First-principles data

CHC* → CH* + C* on Ru(0001) | optB88-vdW//rev-vdW-DF2 (remark: the same calculation in rev-vdW-DF2 missed its lab check) | intrinsic activation energy of the surface step, from the adsorbed reactant: 1.03 eV